{"compound": "ZnCd₂Mg₃S₆", "space_group": "P3m1, No. 156", "method": "r2SCAN", "formation energy [eV/atom]": -1.3}
{"compound": "PdLaGe₂Si", "space_group": "I4mm, No. 107", "method": "rev-vdW-DF2", "formation energy [eV/atom]": -0.7}
{"compound": "KCsS", "space_group": "R3̄m, No. 166", "method": "PBEsol", "formation energy [eV/atom]": -1.1}
{"compound": "InAlCaO₄", "space_group": "P2₁/m, No. 11", "method": "MACE-MPA-0 (machine-learned potential)", "formation energy [eV/atom]": -2.6}
{"compound": "Sr4SeTe3", "space_group": "Cmmm", "method": "PBEsol", "formation energy [eV/atom]": -1.8}
{"compound": "ordered MoS₀.₅Se₁.₅", "space_group": "P3̄m1, No. 164", "method": "rVV10", "formation energy [eV/atom]": -0.5}
{"compound": "AlIn₂Sb₃", "space_group": "P3m1, No. 156", "method": "PBEsol+D3(BJ)", "formation energy [eV/atom]": 0.0}
{"compound": "MoNi6In", "space_group": "P4/mmm", "method": "PBEsol", "formation energy [eV/atom]": -0.1}
{"compound": "Sn₂HfSe₆", "space_group": "C2/m, No. 12", "method": "LDA", "remark": "doubtful: it includes the strain energy of another functional's geometry", "formation energy [eV/atom]": -0.6}
{"compound": "CaAs₂", "space_group": "P2₁/m, No. 11", "method": "SevenNet-0 (machine-learned potential)", "remark": "doubtful: it relaxed to a cell whose proportions differ from the given one's by over 8%", "formation energy [eV/atom]": -0.7}
{"compound": "ordered K₁.₅Na₁.₅H₂F", "space_group": "Cm, No. 8", "method": "SevenNet-0 (machine-learned potential)", "formation energy [eV/atom]": -1.0}
{"compound": "CdLi₂SiSe₂Te₂", "space_group": "Fmm2, No. 42", "method": "HSE06", "formation energy [eV/atom]": -0.8}